Computed values

Formula, Symmetry, Case, Functional, Remark, Result, expt.
magnesium oxide, P4₂/mnm, "(100) face, slab thickness = 8.3 Å", DFT (PBE), -, mean nearest-neighbour distance 1.906 Å; geometric slab thickness excluding atomic radii 5.776 Å; smallest interatomic separation 1.869 Å, -
ZrN, P63/mmc, -, DFT (PBE), doubtful: it includes the strain energy of another functional's geometry, E_f -1.40 eV/atom, ZrN (Fm-3m): formation enthalpy = -87 kcal/mol (298 K)
Ga2NP, P3m1, "S substituting for N (site 1 of 2), 1 in 8", r2SCAN meta-GGA, -, lattice constant a 3.588 Å; c-axis length 11.66 Å; average nearest-neighbor distance at the 4-coordinate dopant site 2.406 Å; atomic volume change ΔΩ/Ω_0 4.170 %, -
nickel oxide, R3̄m, -, DFT (PBEsol), -, largest local magnetic moment (spin contribution) 1.264 Bohr magnetons, "ordered moment = 1.8 μB (NaCl type, rhombohedrally distorted, for Ni)"
ordered GaP₀.₄As₀.₆, Cm, -, DFT (PBEsol), -, lattice constant a 6.820 Å; unit-cell edge length b 3.940 Å; c-axis length 16.23 Å, -
Nb₂ZrHfO₈, I4̄2m, -, WC, doubtful, electronic DOS in a window of about ±0.4 eV centered on the Fermi energy 0.509 states/eV per atom, -
HgCd₃SeTe₃, R3m, -, Stillinger-Weber (force field), -, volume 32.3 A^3/atom, -
Sb₂SeTe₂, R3m, "atomically thin sheet, N = 3 layers", PBE+D3(BJ), -, energy of cleavage 0.52 J/m², -
HfCdAs₂O₈, I4̄m2, "(100) face, slab thickness = 10.3 Å", DFT (PBE), -, EA 4.84 eV, -
In4P3As, Cm, -, PET-MAD-S 1.6 (machine-learned potential), -, bulk elastic modulus 63 GPa, -
Y4SeSTe4, Imm2, "Bi substituting for Te (site 1 of 2), 1 in 12", DFT-LDA, doubtful: it relaxed to a cell whose proportions differ from the given one's by over 8%, substitutional energy 2.12 eV, -
ordered Sc₀.₇₅Al₀.₂₅N, Pmmm, -, PET-OMAD-S (machine-learned potential), -, volume 10.5 A^3/atom, -